DFT results

La2GaN3 (C2/c), (010) surface, against: GaN by band alignment (HSE06, as a correction to r²SCAN+rVV10) (remark: about 1.5 eV more on a face of like energy) → HSE06 valence band offset (hole barrier) from GaN -3.66 eV, lower of the HSE06 electron and hole injection barriers from GaN -3.66 eV